Simulation summary

r²SCAN predicts that BLaNPt (space group P4/nmm, no. 129) has an electrons per atom (filled shells, La 5d) of 1.7, a band centre from the Fermi level (filled shells, La 5d) of -3.58 eV, an electrons per atom (filled shells, La 4f) of 0.2, a band centre from the Fermi level (filled shells, La 4f) of -2.92 eV, an electrons per atom (filled shells, Pt 5d) of 8.7 and a band centre from the Fermi level (filled shells, Pt 5d) of -4.52 eV.
r²SCAN predicts that Cu4Sc3Si2Sn2 (space group Immm, no. 71) has an electrons per atom (filled shells, Sn 5p) of 3.3, a band centre from the Fermi level (filled shells, Sn 5p) of -2.89 eV, an electrons per atom (filled shells, Si 3p) of 3.5 and a band centre from the Fermi level (filled shells, Si 3p) of -3.40 eV.
r²SCAN gives La3Rh2Ga3 (space group P-62m) an electrons per atom (filled shells, La 5d) of 2.0, a band centre from the Fermi level (filled shells, La 5d) of -2.22 eV, an electrons per atom (filled shells, La 4f) of 0.2, a band centre from the Fermi level (filled shells, La 4f) of -1.49 eV, an electrons per atom (filled shells, Rh 4d) of 8.4 and a band centre from the Fermi level (filled shells, Rh 4d) of -2.40 eV.
r²SCAN gives Ba2CuPt3Si4 (space group P-4m2, no. 115) an electrons per atom (filled shells, Ba 5p) of 6.0, a band centre from the Fermi level (filled shells, Ba 5p) of -12.86 eV, an electrons per atom (filled shells, Pt 5d) of 9.0, a band centre from the Fermi level (filled shells, Pt 5d) of -3.84 eV, an electrons per atom (filled shells, Cu 3d) of 9.7 and a band centre from the Fermi level (filled shells, Cu 3d) of -3.26 eV.
r²SCAN gives LuRuH4 (space group Ama2) an electrons per atom (filled shells, H 1s) of 1.1 and a band centre from the Fermi level (filled shells, H 1s) of -6.67 eV.
r2SCAN+U predicts that As2FeH6NO8 (space group P-1, no. 2) has an electrons per atom (filled shells, As 4s) of 0.5, a band centre from the valence band top (filled shells, As 4s) of -9.33 eV, an electrons per atom (filled shells, As 4p) of 1.2, a band centre from the valence band top (filled shells, As 4p) of -5.27 eV, an electrons per atom (filled shells, O 2p) of 5.0 and a band centre from the valence band top (filled shells, O 2p) of -3.03 eV.
r²SCAN gives Sr2Ni4Sn3Ge (space group P-4m2) an electrons per atom (filled shells, Ge 4s) of 1.6, a band centre from the Fermi level (filled shells, Ge 4s) of -8.50 eV, an electrons per atom (filled shells, Ge 4p) of 3.2 and a band centre from the Fermi level (filled shells, Ge 4p) of -2.89 eV.
r²SCAN gives Fe2O3Se2Sm2 (space group I4/mmm, no. 139) an electrons per atom (filled shells, Sm 5d) of 1.3, a band centre from the valence band top (filled shells, Sm 5d) of -4.32 eV, an electrons per atom (filled shells, Fe 3d) of 6.4, a band centre from the valence band top (filled shells, Fe 3d) of -3.14 eV, an electrons per atom (filled shells, O 2p) of 4.9 and a band centre from the valence band top (filled shells, O 2p) of -4.40 eV.
r²SCAN predicts that Ca2Ir2AlSn3 (space group Cm) has an electrons per atom (filled shells, Ir 5d) of 8.3, a band centre from the Fermi level (filled shells, Ir 5d) of -2.65 eV, an electrons per atom (filled shells, Al 3p) of 2.3, a band centre from the Fermi level (filled shells, Al 3p) of -3.13 eV, an electrons per atom (filled shells, Sn 5s) of 1.5 and a band centre from the Fermi level (filled shells, Sn 5s) of -7.71 eV.
r²SCAN gives Bi6O18RuTi3 (space group P1, no. 1) an electrons per atom (filled shells, Bi 6s) of 1.8, a band centre from the Fermi level (filled shells, Bi 6s) of -8.52 eV, an electrons per atom (filled shells, Bi 6p) of 1.3, a band centre from the Fermi level (filled shells, Bi 6p) of -4.02 eV, an electrons per atom (filled shells, Ti 3d) of 2.0 and a band centre from the Fermi level (filled shells, Ti 3d) of -3.58 eV.
r2SCAN+U gives Cs2H4O20P6U3 (space group C2/m, no. 12) an electrons per atom (filled shells, Cs 5p) of 6.0, a band centre from the valence band top (filled shells, Cs 5p) of -7.15 eV, an electrons per atom (filled shells, U 6d) of 1.4, a band centre from the valence band top (filled shells, U 6d) of -5.37 eV, an electrons per atom (filled shells, U 5f) of 2.6 and a band centre from the valence band top (filled shells, U 5f) of -0.92 eV.
r2SCAN+U+rVV10 gives CrI2 (space group Cmc21) an electrons per atom (filled shells, Cr 3d) of 4.7, a band centre from the valence band top (filled shells, Cr 3d) of -1.81 eV, an electrons per atom (filled shells, I 5p) of 5.4 and a band centre from the valence band top (filled shells, I 5p) of -2.67 eV.
r2SCAN+rVV10 predicts that AsCa5Sb2 (space group Pnma, no. 62) has an electrons per atom (filled shells, As 4p) of 5.0 and a band centre from the valence band top (filled shells, As 4p) of -2.46 eV.
r2SCAN+U predicts that barbosalite (Fe3H2O10P2) has an electrons per atom (filled shells, O 2p) of 5.1 and a band centre from the valence band top (filled shells, O 2p) of -4.48 eV.
r²SCAN gives LaZn2As2 (space group P-3m1) an electrons per atom (filled shells, As 4s) of 1.6, a band centre from the Fermi level (filled shells, As 4s) of -11.90 eV, an electrons per atom (filled shells, As 4p) of 4.3 and a band centre from the Fermi level (filled shells, As 4p) of -3.78 eV.
r²SCAN gives CrCuS4Ti (space group Ima2, no. 46) an electrons per atom (filled shells, S 3p) of 4.7 and a band centre from the Fermi level (filled shells, S 3p) of -3.75 eV.
r²SCAN predicts that Ni (space group Fm-3m, no. 225) has an electrons per atom (filled shells, Ni 3d) of 8.8 and a band centre from the Fermi level (filled shells, Ni 3d) of -2.42 eV.
r²SCAN gives Ba2CaPt4Sn3 (space group P-4m2, no. 115) an electrons per atom (filled shells, Sn 5p) of 3.1 and a band centre from the Fermi level (filled shells, Sn 5p) of -2.95 eV.
r²SCAN gives AlScZn4 (space group C2/m, no. 12) an electrons per atom (filled shells, Sc 3d) of 2.5, a band centre from the Fermi level (filled shells, Sc 3d) of -1.92 eV, an electrons per atom (filled shells, Zn 3d) of 10, a band centre from the Fermi level (filled shells, Zn 3d) of -7.73 eV, an electrons per atom (filled shells, Al 3p) of 3.2 and a band centre from the Fermi level (filled shells, Al 3p) of -3.57 eV.
r2SCAN+rVV10 gives CdHgS2 (space group Pnma, no. 62) an electrons per atom (filled shells, Hg 5d) of 9.9, a band centre from the valence band top (filled shells, Hg 5d) of -6.51 eV, an electrons per atom (filled shells, Cd 4d) of 10, a band centre from the valence band top (filled shells, Cd 4d) of -8.13 eV, an electrons per atom (filled shells, S 3p) of 5.1 and a band centre from the valence band top (filled shells, S 3p) of -2.52 eV.
r²SCAN predicts that BaF8Sr2 (space group Immm, no. 71) has an electrons per atom (filled shells, Ba 5p) of 5.9, a band centre from the Fermi level (filled shells, Ba 5p) of -8.69 eV, an electrons per atom (filled shells, F 2p) of 5.6 and a band centre from the Fermi level (filled shells, F 2p) of -1.64 eV.
r²SCAN gives HfTiZn2 (space group P4/mmm, no. 123) an electrons per atom (filled shells, Hf 5d) of 3.7, a band centre from the Fermi level (filled shells, Hf 5d) of -2.00 eV, an electrons per atom (filled shells, Ti 3d) of 3.1, a band centre from the Fermi level (filled shells, Ti 3d) of -1.48 eV, an electrons per atom (filled shells, Zn 3d) of 9.9 and a band centre from the Fermi level (filled shells, Zn 3d) of -7.29 eV.
r²SCAN gives PbCrIO6 (space group P312) an electrons per atom (filled shells, I 5p) of 1.5, a band centre from the valence band top (filled shells, I 5p) of -7.31 eV, an electrons per atom (filled shells, O 2p) of 4.9 and a band centre from the valence band top (filled shells, O 2p) of -3.71 eV.
r²SCAN predicts that Au3Ca2Ga4Sn (space group P-4m2, no. 115) has an electrons per atom (filled shells, Sn 5s) of 1.3, a band centre from the Fermi level (filled shells, Sn 5s) of -7.85 eV, an electrons per atom (filled shells, Sn 5p) of 2.8 and a band centre from the Fermi level (filled shells, Sn 5p) of -3.95 eV.
r²SCAN predicts that AsBi12O20 (space group I23, no. 197) has an electrons per atom (filled shells, Bi 6s) of 1.7, a band centre from the Fermi level (filled shells, Bi 6s) of -11.25 eV, an electrons per atom (filled shells, Bi 6p) of 1.4, a band centre from the Fermi level (filled shells, Bi 6p) of -6.26 eV, an electrons per atom (filled shells, As 4s) of 0.5 and a band centre from the Fermi level (filled shells, As 4s) of -11.43 eV.
r2SCAN+rVV10 gives C10H8FNO2S (space group P-1, no. 2) an electrons per atom (filled shells, N 2p) of 3.5, a band centre from the valence band top (filled shells, N 2p) of -2.60 eV, an electrons per atom (filled shells, S 3p) of 1.7, a band centre from the valence band top (filled shells, S 3p) of -6.76 eV, an electrons per atom (filled shells, F 2p) of 5.3 and a band centre from the valence band top (filled shells, F 2p) of -5.17 eV.
r²SCAN gives NiPt3Sc2Si4 (space group P-4m2, no. 115) an electrons per atom (filled shells, Si 3p) of 3.0 and a band centre from the Fermi level (filled shells, Si 3p) of -4.38 eV.
r²SCAN gives AlHf2Pd2 (space group P4/mbm, no. 127) an electrons per atom (filled shells, Hf 5d) of 2.9, a band centre from the Fermi level (filled shells, Hf 5d) of -2.68 eV, an electrons per atom (filled shells, Pd 4d) of 9.1, a band centre from the Fermi level (filled shells, Pd 4d) of -4.22 eV, an electrons per atom (filled shells, Al 3p) of 2.4 and a band centre from the Fermi level (filled shells, Al 3p) of -2.72 eV.
r²SCAN gives C3Mn2Sc4Zn3 (space group C2/c, no. 15) an electrons per atom (filled shells, C 2p) of 3.5 and a band centre from the Fermi level (filled shells, C 2p) of -2.99 eV.
r2SCAN+rVV10 predicts that AuSn2SeS3 (space group R-3m) has an electrons per atom (filled shells, Au 5d) of 9.6, a band centre from the valence band top (filled shells, Au 5d) of -3.64 eV, an electrons per atom (filled shells, Sn 5s) of 1.4, a band centre from the valence band top (filled shells, Sn 5s) of -7.34 eV, an electrons per atom (filled shells, Sn 5p) of 1.9 and an electrons per atom (filled shells, Se 4p) of 4.5.
r²SCAN predicts that IrLaP2 (space group R-3m, no. 166) has an electrons per atom (filled shells, La 5d) of 2.2, an electrons per atom (filled shells, La 4f) of 0.3, a band centre from the Fermi level (filled shells, La 4f) of -2.03 eV, an electrons per atom (filled shells, Ir 5d) of 7.9, a band centre from the Fermi level (filled shells, Ir 5d) of -3.71 eV and an electrons per atom (filled shells, P 3p) of 3.5.
r²SCAN gives AlIn2Ir2PdZr3 (space group Amm2, no. 38) an electrons per atom (filled shells, In 5s) of 1.1, a band centre from the Fermi level (filled shells, In 5s) of -6.28 eV, an electrons per atom (filled shells, In 5p) of 2.4, a band centre from the Fermi level (filled shells, In 5p) of -2.87 eV, an electrons per atom (filled shells, Al 3p) of 2.3 and a band centre from the Fermi level (filled shells, Al 3p) of -3.08 eV.